Computed values

[HSE] K2Ni12As7 (space group #174), r2SCAN structure: Fermi velocity averaged over the Fermi surface = 3.85 ×10⁵ m/s
[GGA-PBEsol] KCu2Se2 (space group #139), r2SCAN structure: Fermi velocity averaged over the Fermi surface = 3.49 ×10⁵ m/s
[r²SCAN] MgIr3Si7 (space group #167), r2SCAN structure: Fermi velocity averaged over the Fermi surface = 4.33 ×10⁵ m/s
[HSE] LaPdPb (space group P-62m), r2SCAN structure: Fermi velocity averaged over the Fermi surface = 4.55 ×10⁵ m/s
[GGA-PBEsol] Sc4Ir7Si6 (space group #229), r2SCAN structure: Fermi velocity averaged over the Fermi surface = 3.30 ×10⁵ m/s
[LAK] YIr3 (space group R-3m), r2SCAN structure: Fermi velocity averaged over the Fermi surface = 2.90 ×10⁵ m/s
[LAK] YNiSi3 (space group #65), r2SCAN structure, axes a < c < b: Fermi velocity averaged over the Fermi surface = 7.36 ×10⁵ m/s
[r2SCAN + spin-orbit coupling] B2 PdAl (space group Pm-3m), r2SCAN structure: Fermi velocity averaged over the Fermi surface = 11.3 ×10⁵ m/s